[optB86b-vdW] a bilayer of boron phosphide on WSSe (Se-W-S from the bottom) in AbA Ca stacking, sites lettered from the bottom, anions in capitals, strained to a common lattice (remark: not checked against measurements; sensitive to the choice of valence shells): energy relative to AbA Bc stacking = 39.28 meV per unit cell, interlayer spacing between the facing atomic planes = 3.540 Å